DFT results

r2SCAN on HSE06 geometries predicts that Mn on Ga's site next to a vacancy of N in wurtzite GaN (P63mc) (charge +1, spin 2, about Cs symmetry, nucleus: Ga with 3 N at 1.93 to 1.95 Å, 3.26 Å from the atom with the most spin, mean of 2 alike) has a ⁶⁹Ga nuclear quadrupole coupling eQV_zz/h of 40.0 MHz and a ∫(ρ↑ − ρ↓) dV over the atom's Voronoi cell of 0.029 electrons.
PBEsol on HSE06 geometries predicts that Tc on Ga's site in beta-Ga2O3 (C2/m) (charge +2, spin 1, on the Ga site with 6 O at a mean 2.00 Å, about C1 symmetry, nucleus: Ga with 6 O at 1.91 to 2.18 Å, 3.17 Å from the atom with the most spin) has a ⁶⁹Ga nuclear quadrupole coupling eQV_zz/h of 12.1 MHz and a ∫(ρ↑ − ρ↓) dV over the atom's Voronoi cell of 0.009 electrons.
DD-PBE0 on HSE06 geometries gives a zinc antisite on the gallium site neighboring a tungsten atom occupying an indium lattice site (ZnGa–WIn) in IGZO (P2/m, monoclinic) (Ga and Zn ordered in rows, charge 0, spin 1, on the In site with 6 O at a mean 2.19 Å, about Cs symmetry, nucleus: Ga with 5 O at 1.86 to 2.16 Å, 3.6 Å from the atom with the most spin) (remark: sensitive to the k-mesh) a ⁶⁹Ga nuclear quadrupole coupling eQV_zz/h of 15.1 MHz and a ∫(ρ↑ − ρ↓) dV over the atom's Voronoi cell of 0.001 electrons.
r2SCAN on HSE06 geometries gives a gallium atom occupying a zirconium lattice site neighboring a fluorine atom occupying an oxygen lattice site (GaZr–FO) in monoclinic zirconium oxide (P2₁/c, monoclinic) (charge -1, spin 1/2, on the O site with 3 Zr at a mean 2.09 Å, about C1 symmetry, nucleus: Ga with 3 O at 1.92 to 2.07 Å, part of the defect and with the most spin) (remark: this charge is never the stable one) a ⁶⁹Ga nuclear quadrupole coupling eQV_zz/h of -22.7 MHz and a ∫(ρ↑ − ρ↓) dV over the atom's Voronoi cell of 0.474 electrons.
r2SCAN on HSE06 geometries gives an oxygen vacancy defect neighboring a gallium atom occupying an aluminum lattice site (VO–GaAl) in corundum (aluminium oxide) (charge +1, spin 1/2, about C1 symmetry, nucleus: Ga with 5 O at 1.90 to 2.06 Å, part of the defect and with the most spin) (remark: this charge is never the stable one) a ⁶⁹Ga nuclear quadrupole coupling eQV_zz/h of 19.2 MHz and a ∫(ρ↑ − ρ↓) dV over the atom's Voronoi cell of 0.320 electrons.
PBEsol on HSE06 geometries gives an antimony atom occupying a tin lattice site neighboring a gallium atom occupying a tin lattice site (SbSn–GaSn) in rutile stannic oxide (P4₂/mnm, tetragonal) (charge +1, spin 1/2, about Cs symmetry, nucleus: Ga with 6 O at 1.96 to 2.16 Å, part of the defect, 2.16 Å from the atom with the most spin) a ⁶⁹Ga nuclear quadrupole coupling eQV_zz/h of 17.6 MHz and a ∫(ρ↑ − ρ↓) dV over the atom's Voronoi cell of -0.006 electrons.
HSE06 gives Ga on Al's site next to Li on Al's site in wurtzite AlN (P63mc) (charge -1, spin 1/2, about Cs symmetry, nucleus: Ga with 4 N at 1.92 to 1.97 Å, part of the defect, 1.93 Å from the atom with the most spin) a ⁶⁹Ga nuclear quadrupole coupling eQV_zz/h of 17.6 MHz, an asymmetry of the EFG tensor of 0.35, a ∫(ρ↑ − ρ↓) dV over the atom's Voronoi cell of -0.006 electrons, a s-projected spin magnetization within the atom's PAW sphere of -0.005 electrons, a PAW-sphere p spin population of the atom of -0.011 electrons and a d-orbital spin population in the atom's PAW sphere of 0.008 electrons.